At the HSE level, F_Si (site 1 of 3) in orthorhombic barium silicide in Pnma (3.12% F substitution) shows a calculated widest gap near the Fermi level of 0.785 eV, a calculated gap between filled and empty levels of 0.785 eV and a net spin moment of the cell of 1 μB. In experiments on undoped BaSi2 (orthorhombic BaSi2 type, Pnma), the band gap is 1.3 eV (300 K, indirect).

According to r2SCAN+D3(BJ), the SnAuLa (110) surface in F-43m (film thickness 4.9 Å) has an ionization potential of 3.29 eV.

At the BEEF-vdW level, the (001) surface of RuBiO4 in P21/c (11.0 Å film) (remark: doubtful: it includes the strain energy of another functional's geometry) shows a surface energy of 0.56 J/m².

According to MACE-MPA-0 (machine-learned potential), Sn6AuNi in C2/m has a shear modulus (Hill average) of 11.04 GPa, a Young's modulus (Hill average) of 31.03 GPa, a Poisson's ratio (Hill average) of 0.405, a longitudinal speed of sound in a polycrystal of 3.038 km/s, a transverse speed of sound in a polycrystal of 1.212 km/s and an elastic Debye temperature of 136.7 K.

According to PBEsol+DMFT, Mn_Al (12-fold site) in epsilon-Al8Fe5 (1 out of 16) has a largest lasting moment of a d shell in the paramagnet of 2.313 μB and a largest instantaneous moment of a d shell of 2.772 μB.

According to HSE, InMoO4F in C2/m has a lattice constant a of 9.218 Å, a lattice constant b of 7.093 Å and a lattice constant c of 8.765 Å.

At the HSE level, the ordered In0.8Ga0.2P (100) surface in I-4m2 (film thickness 6.1 Å) shows a calculated band gap of 1.10 eV. In experiments on bulk In0.8Ga0.2P (alloy, F-43m), the band gap is 1.54 eV (single crystal, 300 K, direct, absorption).

According to TM, Na_Sr in RhIr3Sr2 in R-3m (1 out of 8) has a density of states within about 0.4 eV of the Fermi level of 0.962 states/eV per atom.

According to r2SCAN+SOC, the (11-20) surface of LiBaInCl6 in P312 (13.1 Å film) has an ionization potential of 7.53 eV.

At the HSEsol level, P_Sb in SnCdAsSb in I212121 (12.5% P substitution) shows a calculated gap between filled and empty levels of 0.188 eV.

According to GGA-PBEsol, the GaCuPd (100) surface in I4mm (film thickness 6.2 Å) has a surface energy of 1.50 J/m².

At the r2SCAN+SOC level, K4Mg4As2BiSb in I4mm shows an energy of formation of -0.74 eV per atom.

At the PET-MAD-S 1.6 (machine-learned potential) level, the CuAg (11-20) surface in R-3m (film thickness 4.1 Å) shows a surface energy of 1.33 J/m².

At the SOGGA level, ZrSb in Cmcm shows a density of states within about 0.4 eV of the Fermi level of 0.653 states/eV per atom.

According to r²SCAN, MnCrFe2 in Immm (remark: doubtful) has a volume of 12.3 Å³ per atom.

According to r2SCAN+SOC, the Zn3Ir2Ca3 (001) surface in Cmcm (film thickness 22.2 Å) (remark: doubtful: it includes the strain energy of another functional's geometry) has a surface energy of 0.89 J/m².